Simulation summary

Within r²SCAN, Mn solute at the Σ3 (112)[1-10] STGB in fcc Ir (substituting for Ir 1.4 Å from the boundary plane, one solute atom per 0.72 nm²) (remark: this method missed its lab check) is found to have a segregation energy relative to a substitutional site in bulk Ir (negative = favorable segregation) of 0.05 eV.